First-principles data

Rh(CH2CHCH2)(ads) → Rh(CH2CHCH)(ads) + H(ads) on the Rh(211) surface by rev-vdW-DF2 (remark: this method puts whole depositions too far uphill) => Δ_rE for separately adsorbed species -0.03 eV